Calculated properties

Formula & Space group & Case & Method & Remark & E$_f$ [eV] \\
\hline
Ti4ZnInN2 & P-6m2 & neutral Ti interstitial, 32-atom cell, from the pure elements & HSE & doubtful: it includes the strain energy of another functional's geometry & 1.26 \\
CoPSe & P2$_1$3 & neutral Co on the Se site (Co$_\text{Se}$), 48-atom cell, from the pure elements & r2SCAN+rVV10 & - & 3.60 \\
TaRhNi$_4$ & F$\bar{4}$3m & neutral Ta on the Ni site (Ta$_\text{Ni}$), 24-atom cell, from the pure elements & BLYP & doubtful: it includes the strain energy of another functional's geometry & 1.14 \\
TaIrCo$_4$ & F$\bar{4}$3m & neutral Ir monovacancy (V$_\text{Ir}$), 24-atom cell, from the pure elements & LDA & doubtful: it includes the strain energy of another functional's geometry & 3.35 \\
Hf3Cu4Si4 & C2/m & neutral Si vacancy (9-fold site), 33-atom cell, from the pure elements & GGA-PBEsol & - & 2.65 \\
InAl$_2$NP$_2$ & Imm2 & neutral In monovacancy (V$_\text{In}$), 30-atom cell, from the pure elements & r²SCAN & - & 4.62 \\
Cd7ZnSe5Te3 & Pm & neutral Te interstitial, 32-atom cell, from the pure elements & HSE & - & 2.02 \\
TaOCl$_2$Br & C2/m & neutral Ta monovacancy (V$_\text{Ta}$), 30-atom cell, from the pure elements & r2SCAN+rVV10 & - & 11.51 \\
TiMn$_3$ & P3m1 & neutral Mn monovacancy (V$_\text{Mn}$) (site 1 of 5), 36-atom cell, Mn-rich & PET-OMat-S (machine-learned potential) & - & 2.96 \\
K2Pd3Se4 & Fddd & neutral K vacancy, 36-atom cell, from the pure elements & r²SCAN & - & 2.85 \\
Zr$_3$Cr$_8$Al & P3m1 & neutral Al on the Cr site (Al$_\text{Cr}$) (site 1 of 4), 36-atom cell, from the pure elements & r²SCAN & - & -0.90 \\
CdHg$_4$SSe$_4$ & Imm2 & neutral S interstitial (S$_\text{i}$), 30-atom cell, from the pure elements & HSE & doubtful: it includes the strain energy of another functional's geometry & 1.40 \\
L13 Pt$_3$Cu & - & neutral Cu on the Pt site (Cu$_\text{Pt}$) (next to 2 Cu and 10 Pt), 32-atom cell, Pt-rich & PET-MAD-S 1.6 (machine-learned potential) & - & 0.60 \\
Fe$_2$CoGe & P4/mmm & neutral Co monovacancy (V$_\text{Co}$), 32-atom cell, from the pure elements & vdW-DF2 & doubtful: it includes the strain energy of another functional's geometry & -0.08 \\
RuRhAl$_{12}$ & Amm2 & neutral interstitial B (B$_\text{i}$), 28-atom cell, from the pure elements & MACE-MPA-0 (machine-learned potential) & - & 1.02 \\
Hf$_2$TiZrO$_8$ & I$\bar{4}$ & neutral Hf on the Zr site (Hf$_\text{Zr}$), 48-atom cell, from the pure elements & MACE-MPA-0 (machine-learned potential) & - & -0.59 \\
InGa7P2As6 & P1 & neutral As vacancy (site 1 of 6), 32-atom cell, from the pure elements & PET-MAD-S 1.6 (machine-learned potential) & - & 2.88 \\
Mg9In2Al & P4/mmm & neutral Al-on-In antisite, 48-atom cell, from the pure elements & r²SCAN & - & 0.51 \\
Ca2Pd4CuAs3 & P-4m2 & neutral Pd vacancy (site 1 of 3), 30-atom cell, from the pure elements & BEEF-vdW & doubtful: it includes the strain energy of another functional's geometry & 0.72 \\
Mg$_3$Zr$_2$Ga$_3$ & Pmmm & neutral Mg monovacancy (V$_\text{Mg}$) (site 2 of 3), 32-atom cell, from the pure elements & vdW-DF-C09 & doubtful: it includes the strain energy of another functional's geometry & 1.38 \\
Al$_5$As$_4$Sb & Imm2 & neutral interstitial Li (Li$_\text{i}$), 30-atom cell, from the pure elements & PET-OMat-S+D3(BJ) (machine-learned potential) & - & -0.36 \\
La6AsP2Te3 & P-1 & neutral Te vacancy (site 1 of 2), 36-atom cell, from the pure elements & AM05 & doubtful: it includes the strain energy of another functional's geometry & 4.11 \\
ZrCoSi$_3$ & Cmmm & neutral Co monovacancy (V$_\text{Co}$), 50-atom cell, from the pure elements & SevenNet-l3i5 (machine-learned potential) & - & 1.39 \\
MgLa2Cu2 & P4/mbm & neutral Cu vacancy, 30-atom cell, from the pure elements & PET-OMAD-S (machine-learned potential) & doubtful: it relaxed to a cell whose proportions differ from the given one's by over 8% & 0.11 \\